{"compound": "low-density a-InGaZnO4 model with ρ = 5.53 g·cm⁻³", "system": "O atom (neighbours Ga at 1.85 Å (which has 4 O), Zn at 1.87 Å (3 O), Zn at 1.97 Å (4 O)), pristine structure from quench run 3, 1 eV line broadening, absolute energy scale set by the measured peak of ZnO", "method": "r2SCAN with a full core hole", "remark": "not checked against measurements; a learned potential made the glass", "O K-edge σ_abs at peak 1 of 3 [Mb]": 1.26, "oxygen K-edge photoabsorption cross section at peak 2 of 3 [Mb]": 0.68, "O K-edge XANES peak cross-section (peak 3 of 3) [Mb]": 0.53}
{"compound": "amorphous Ga2O3", "system": "O atom (neighbours Ga at 1.92 Å (which has 5 O), Ga at 1.96 Å (3 O), Ga at 2.03 Å (5 O), Ga at 2.10 Å (5 O); 3.53 Å from the defect) at an O vacancy (charge 0; the missing O was bonded to 3 Ga; nearest metals Ga at 1.2 Å, Ga at 1.9 Å, Ga at 2.5 Å, Ga at 3.3 Å and Ga at 3.4 Å), broadening width 1 eV, energies corrected to reproduce the experimental peak in ZnO", "method": "r2SCAN with a full core hole", "remark": "not checked against measurements; a learned potential made the glass; includes a lasting rearrangement of the glass", "O K-edge σ_abs at peak 1 of 6 [Mb]": 1.17, "oxygen K-edge photoabsorption cross section at peak 2 of 6 [Mb]": 0.77, "O K-edge XANES peak cross-section (peak 3 of 6) [Mb]": 0.74, "O K-edge XAS peak cross-section (peak 4 of 6) [Mb]": 0.94, "O K-edge XAS peak cross-section (peak 5 of 6) [Mb]": 0.41, "O K-edge XAS peak cross-section (peak 6 of 6) [Mb]": 0.42}
{"compound": "amorphous InGaZnO_x (In/Ga/Zn molar ratio 5/1/6)", "system": "O atom (neighbours Zn at 1.98 Å (which has 5 O), Zn at 1.99 Å (5 O), Zn at 2.00 Å (5 O), In at 2.12 Å (5 O)), pristine structure from quench run 4, 1 eV line broadening, absolute energy scale set by the measured peak of ZnO", "method": "r2SCAN with a full core hole", "remark": "not checked against measurements; a learned potential made the glass", "O K-edge σ_abs at peak 1 of 3 [Mb]": 1.18, "oxygen K-edge photoabsorption cross section at peak 2 of 3 [Mb]": 0.47, "O K-edge XANES peak cross-section (peak 3 of 3) [Mb]": 0.49}
{"compound": "amorphous InGaZnO_x (In/Ga/Zn molar ratio 3/1/1)", "system": "O atom (neighbours Ga at 1.91 Å (which has 5 O), Ga at 2.08 Å (5 O), In at 2.18 Å (6 O), In at 2.19 Å (6 O)), pristine structure from quench run 1, 1 eV line broadening, absolute energy scale set by the measured peak of ZnO", "method": "r2SCAN with a full core hole", "remark": "not checked against measurements; a learned potential made the glass", "O K-edge σ_abs at peak 1 of 2 [Mb]": 1.22, "oxygen K-edge photoabsorption cross section at peak 2 of 2 [Mb]": 1.05}
{"compound": "amorphous In-Ga-Zn oxide (In:Ga:Zn = 1:3:6)", "system": "O atom (neighbours Ga at 1.83 Å (which has 4 O), Zn at 1.96 Å (4 O), In at 2.24 Å (6 O)), defect-free, quenched sample 4, rearranged to a lower form, 1 eV broadening, energy scale calibrated to ZnO's measured peak", "method": "r2SCAN with half a core hole", "remark": "not checked against measurements; a learned potential made the glass", "O K-edge σ_abs at peak 1 of 4 [Mb]": 1.11, "oxygen K-edge photoabsorption cross section at peak 2 of 4 [Mb]": 1.10, "O K-edge XANES peak cross-section (peak 3 of 4) [Mb]": 0.69, "O K-edge XAS peak cross-section (peak 4 of 4) [Mb]": 0.58}
{"compound": "amorphous ternary oxide containing indium and zinc in a mole ratio of 1 to 3", "system": "O atom (neighbours Zn at 2.02 Å (which has 4 O), Zn at 2.04 Å (4 O), Zn at 2.05 Å (4 O), In at 2.20 Å (5 O); 2.07 Å from the defect) at an O vacancy (charge +2; the missing O was bonded to 1 In and 3 Zn; nearest metals Zn at 1.9 Å, In at 2.6 Å, Zn at 2.7 Å, Zn at 2.7 Å and Zn at 3.1 Å), broadening width 1 eV, energies corrected to reproduce the experimental peak in ZnO", "method": "LAK with a full core hole on r2SCAN geometries", "remark": "not checked against measurements; a learned potential made the glass", "O K-edge σ_abs at peak 1 of 3 [Mb]": 1.04, "oxygen K-edge photoabsorption cross section at peak 2 of 3 [Mb]": 0.50, "O K-edge XANES peak cross-section (peak 3 of 3) [Mb]": 0.56}
{"compound": "amorphous ternary oxide containing indium and gallium in a mole ratio of 1 to 1", "system": "O atom (of a hydroxyl; neighbours Ga at 2.04 Å (which has 5 O), In at 2.09 Å (6 O); H at 0.982 Å; 0.98 Å from the defect) at interstitial H (charge +1; as a hydroxyl; nearest metals In at 2.7 Å, Ga at 2.7 Å, In at 2.7 Å, Ga at 2.8 Å and In at 2.9 Å), broadening width 1 eV, energies corrected to reproduce the experimental peak in ZnO", "method": "r2SCAN with half a core hole", "remark": "not checked against measurements; a learned potential made the glass; includes a lasting rearrangement of the glass", "O K-edge σ_abs at peak 1 of 4 [Mb]": 0.43, "oxygen K-edge photoabsorption cross section at peak 2 of 4 [Mb]": 0.68, "O K-edge XANES peak cross-section (peak 3 of 4) [Mb]": 1.38, "O K-edge XAS peak cross-section (peak 4 of 4) [Mb]": 1.10}
{"compound": "amorphous InGaZnO_x (In/Ga/Zn molar ratio 5/1/3)", "system": "O atom (neighbours In at 2.06 Å (which has 6 O), In at 2.07 Å (6 O), In at 2.10 Å (5 O)), pristine structure from quench run 4, 1 eV line broadening, absolute energy scale set by the measured peak of ZnO", "method": "r2SCAN with half a core hole", "remark": "not checked against measurements; a learned potential made the glass", "O K-edge σ_abs at peak 1 of 3 [Mb]": 1.01, "oxygen K-edge photoabsorption cross section at peak 2 of 3 [Mb]": 1.01, "O K-edge XANES peak cross-section (peak 3 of 3) [Mb]": 0.37}